First-principles data

When Cl_S (next to 3 Ti) in trigonal TiVS2Se2 (P3m1) (25% Cl) is calculated with r²SCAN, the density of states within about 0.4 eV of the Fermi level is 0.231 states/eV per atom, the spin polarisation near the Fermi level is 6.78 %, the net spin moment of the cell is 2.821 μB and the largest spin moment on one atom is 1.064 μB. We ran GGA-PBE on Cd_Au (next to 4 Bi and 8 Pd) in orthorhombic Pd6Au3In2Bi (Fmmm) (1 in 6) and found that its density of states within about 0.4 eV of the Fermi level is 0.398 states/eV per atom. When F_C in rhombohedral Hf2CH (R-3m) (1 in 7) is calculated with GGA-PBEsol, the density of states within about 0.4 eV of the Fermi level is 0.444 states/eV per atom. We ran GGA-PBEsol on Mo_Mn in tetragonal BaMn2Sb2 (I4/mmm) (25% Mo) (remark: not the ground state) and found that its density of states within about 0.4 eV of the Fermi level is 0.706 states/eV per atom, its spin polarisation near the Fermi level is -22.71 %, its net spin moment of the cell is 9.945 μB and its largest spin moment on one atom is 3.465 μB.